Calculated properties

Q: What does DFT-HSE06 give for MgCd3S2Se2 in R3m (-2% biaxial strain in the (0001) plane)?
A: The out-of-plane strain normal to (0001) is 1.601 %.

Task: estimate the r2SCAN+rVV10 result for CdI2-type GeI2 (biaxially strained by +1.5% in the (0001) plane).
Answer: out-of-plane strain normal to (0001) -1.104 %

Task: estimate the r2SCAN+D3(BJ) result for Hf2SnS2Se4 in No. 156 (biaxially strained by -1.5% in the (0001) plane).
Answer: out-of-plane strain normal to (0001) 0.773 %

Q: What does r2SCAN+rVV10 give for NiRe2O8 in P-3m1 (+2% biaxial strain in the (0001) plane)?
A: The out-of-plane strain normal to (0001) is -4.389 %.

Task: estimate the DFT-r2SCAN result for LiCaRuGa3 in No. 160 (biaxially strained by +0.75% in the (0001) plane).
Answer: out-of-plane strain normal to (0001) -0.450 %

Q: What does DFT-PBEsol give for SrIrGe2 in No. 166 (biaxially strained by +1.5% in the (0001) plane)?
A: The out-of-plane strain normal to (0001) is -1.409 %.

Q: What does DFT-r2SCAN give for Al2BAs3 in P3m1 (+2% biaxial strain in the (0001) plane)?
A: The out-of-plane strain normal to (0001) is -0.825 %.

Task: estimate the DFT-HSE06 result for hexagonal Mg3BN3 (biaxially strained by -3% in the (0001) plane).
Answer: out-of-plane strain normal to (0001) 1.446 %

Task: estimate the r2SCAN+rVV10 result for GeSe2 in No. 186 (biaxially strained by -3% in the (0001) plane).
Answer: out-of-plane strain normal to (0001) 2.179 %

Q: What does r2SCAN+rVV10 give for GeSc2Te4 in R-3m (+1.5% biaxial strain in the (0001) plane)?
A: The out-of-plane strain normal to (0001) is -1.006 %.

Q: What does DFT-r2SCAN give for MoN2 in No. 187 (biaxially strained by +1.5% in the (0001) plane)?
A: The out-of-plane strain normal to (0001) is -0.554 %.

Task: estimate the DFT-HSE06 result for CdGaSbSe in No. 160 (biaxially strained by -3% in the (0001) plane).
Answer: out-of-plane strain normal to (0001) 1.797 %

Task: estimate the DFT-r2SCAN result for Ga2PSb in R3m (-1.2% biaxial strain in the (0001) plane).
Answer: out-of-plane strain normal to (0001) 0.538 %

Q: What does DFT-r2SCAN give for ordered Ga0.75Al0.25N in No. 156 (biaxially strained by -1.2% in the (0001) plane)?
A: The out-of-plane strain normal to (0001) is 0.568 %.

Q: What does DFT-r2SCAN give for Pb4SnSe2Te3 in R3m (-1.5% biaxial strain in the (0001) plane)?
A: The out-of-plane strain normal to (0001) is 1.551 %.

Q: What does DFT-PBEsol give for wurtzite CdSe in No. 186 (biaxially strained by -1.5% in the (0001) plane)?
A: The out-of-plane strain normal to (0001) is 1.363 %.

Q: What does DFT-r2SCAN give for MgYIr2Ga2 in No. 164 (biaxially strained by -1% in the (0001) plane)?
A: The out-of-plane strain normal to (0001) is 0.813 %.

Q: What does r2SCAN+D3(BJ) give for ZrS2 in No. 166 (biaxially strained by -0.5% in the (0001) plane)?
A: The out-of-plane strain normal to (0001) is 0.240 %.

Task: estimate the DFT-HSE06 result for GeS2 in No. 152 (biaxially strained by -0.75% in the (0001) plane).
Answer: out-of-plane strain normal to (0001) 0.208 %

Task: estimate the DFT-r2SCAN result for MgRh5 in No. 155 (biaxially strained by -1.2% in the (0001) plane).
Answer: out-of-plane strain normal to (0001) 0.943 %

Task: estimate the HSE06+D3 result for CaAgSeCl in No. 166 (biaxially strained by +3% in the (0001) plane).
Answer: out-of-plane strain normal to (0001) -5.747 %

Q: What does DFT-r2SCAN give for InGa3AsSb3 in No. 160 (biaxially strained by -4.5% in the (0001) plane)?
A: The out-of-plane strain normal to (0001) is 2.341 %.

Task: estimate the r2SCAN+D3(BJ) result for AlTe in No. 166 (biaxially strained by -1.5% in the (0001) plane).
Answer: out-of-plane strain normal to (0001) 0.825 %

Task: estimate the DFT-r2SCAN result for Al5P2As2Bi in No. 160 (biaxially strained by -1% in the (0001) plane).
Answer: out-of-plane strain normal to (0001) 0.512 %